Computed values

Mg2Cd3S5 (R3m, no. 160), neutral vacant magnesium site (site 1 of 2), 30-site supercell, all Δμ = 0 relative to the elemental phases by PBEsol → E_f 5.95 eV